DFT results

We ran r²SCAN on NaGaTe2 (R-3m) (on the lattice of NaScTe2) and found that its ⟨vF⟩ is 2.900 10⁵ m/s.
We ran DFT-LDA on VRuCoCd (P4mm, tetragonal) (remark: doubtful) and found that its ⟨vF⟩ is 2.353 10⁵ m/s.
When B11 TiAg (P4/nmm, tetragonal) (+1.6% uniaxial strain along [110], other dimensions held) is calculated with LAK (remark: doubtful), the ⟨vF⟩ is 4.558 10⁵ m/s.
We ran DFT-LDA on CoAg2Cu (P4/mmm, tetragonal) (on the lattice of CoPt2Cu) (remark: doubtful) and found that its ⟨vF⟩ is 2.805 10⁵ m/s.